{"compound": "Hf₂LiNi₃Al₂", "space_group": "P3m1", "method": "MACE-MPA-0 (machine-learned potential)", "remark": "without LO-TO splitting", "top optical phonon [cm⁻¹]": 483}
{"compound": "LuBr3", "space_group": "P63/m", "method": "r2SCAN meta-GGA", "remark": "doubtful", "hole mass (harmonic mean over directions) [m_e]": 0.704}